amorphous HfO2 with 6.7 OH per nm², reaction PH2(tBu) → C4H10P* + H* (by P-H scission, with the H going to the surface's O; PH2(tBu) = (tert-butyl)phosphine), 1.19 nm² cell
functional: optB88-vdW//r2SCAN+rVV10
remark: not checked against measurements; one patch of a glass that a learned potential made; other bonds change too
reaction energy (from the separated reactants to the adsorbed products, with the surface annealed): -0.17 eV

reaction Rh(acac)2* + O* → Rh(acac)* + CH3C(O)2CHC(CH3)O* on Rh(211), acac: acetylacetonate
functional: r2SCAN+rVV10//rev-vdW-DF2
remark: this method puts whole depositions too far uphill; the slab's lower magnetic state isn't used
reaction energy (each species adsorbed separately): 0.23 eV

elementary step SiH2I2* → SiH2I* + I* on NiSi(111) (Ni/Si termination, Si precoverage 2.6 nm⁻²), slab area 1.16 × 10⁻¹⁴ cm² per cell
functional: r2SCAN+rVV10//rev-vdW-DF2
remark: not checked against measurements
reaction energy (each species adsorbed separately): -1.04 eV

(110) face of rutile TiO2 without adsorbates, etch step HBr(g) → Br (on 1 Ti) + H (on 1 O) (HBr splitting its H-Br bond, starting over Ti and O), periodic surface cell, 1.15 nm² in area
functional: r2SCAN+rVV10
remark: not checked against measurements; sensitive to the slab's thickness
reaction energy (from the separated reactants to the product): -1.60 eV

Cu2O(100) with 5.6 bridging OH per nm² (a model of copper's native oxide), reaction MoCp2H2 → MoH(C5H5)2* + H* (MoCp2H2 = bis(cyclopentadienyl)dihydridomolybdenum), 1.43 nm² cell
functional: optB88-vdW//r2SCAN+rVV10
remark: not checked against measurements
reaction energy (from the separated reactants to the adsorbed products, with the surface annealed): -0.92 eV

MoO2(NH)* → MoO2* + NH* on the Mo/N-terminated β-Mo2N(001) surface
functional: optB88-vdW//rev-vdW-DF2
remark: this method puts whole depositions too far uphill
reaction energy (each species adsorbed separately): -0.39 eV

the reaction Al(CH3CH(CH2)CH3)3Cl* → Al(CH3CH(CH2)CH3)3* + Cl* on Al-terminated θ-CuAl2(001)
functional: optB88-vdW//rev-vdW-DF2
remark: this method puts whole depositions too far uphill
reaction energy (each species adsorbed separately): 0.11 eV

organosilicate glass (SiCOH) with two methyl groups to three Si (modelled as Si27C18O45H54), reaction Si-O + H2S → Si-SH + H-O of one molecule with one Si-O bond, at one 1.63 Å bond picked for a low transition state, with the attacked Si bonded to 3 O and 1 C, and the leaving O to 2 Si at an angle of 140° to the bond
functional: r2SCAN on r2SCAN+rVV10 geometries
remark: the same calculation in r2SCAN+rVV10 missed its lab check on reaction energies; the glass is a bond-switching model
reaction energy (from the free gas and the empty glass, negative if favourable): 0.44 eV

clean W(110), reaction HfCp2Me2 → C12H15Hf* + H* (by C-H scission; HfCp2Me2 = bis(cyclopentadienyl)dimethylhafnium), 1.13 nm² of surface per supercell
functional: RPBE//r2SCAN+rVV10
remark: not checked against measurements; other bonds change too
reaction energy (from the separated reactants to the adsorbed products, with the surface annealed): -1.42 eV

amorphous SiO2 with 4.1 OH per 100 Å² of surface, reaction O-H* + Mo(NtBu)2(NMe2)2 → O-Mo(NtBu)2(NMe2)* + HNMe2 (Mo(NtBu)2(NMe2)2 = bis(tert-butylimido)bis(dimethylamido)molybdenum) at a full inhibitor layer of acetic acid (bound by AcOH + OH* → C2H3O2* + H2O; 3.4 per nm²), less one molecule per cell,, 1.45 nm² of surface per supercell
functional: rev-vdW-DF2//r2SCAN+rVV10
remark: not checked against measurements; one patch of a glass that a learned potential made; the slab has a lower form
reaction energy (from the separated reactants to the adsorbed products): -1.25 eV

bare Ir(111), reaction CoCp(CO)2 → Co(C5H5)(CO)* + CO* (dissociative adsorption), 1.02 nm² cell
functional: rev-vdW-DF2//r2SCAN+rVV10
remark: not checked against measurements; its electronic state is in doubt; other bonds change too
reaction energy (from the separated reactants to the product): -3.65 eV

amorphous Si3N4 with 4.3 F and 4.3 NH per nm², etch step (*N)2SiF2 + HF(g) + HF(g) → (*N)SiF3 + *NH + HF(g) (HF breaking the Si-N back bond, with a second HF as the proton's relay; once the site has reacted with 1 HF), at the Si that starts bonded to F at 1.58, F at 1.58, N at 1.72 and N at 1.74 Å, whose 1.72 Å bond breaks, 1.16 nm² cell
functional: rev-vdW-DF2//r2SCAN+rVV10
remark: not checked against measurements; its edge-sharing tetrahedra may be unusually reactive; one patch of a glass that a learned potential made; one site of one small amorphous model; the surface is metastable, as it has a lower form
reaction energy (from the separated reactants to the separated products): -0.90 eV
reaction energy (from the separated reactants to the adsorbed products, before desorption): -1.64 eV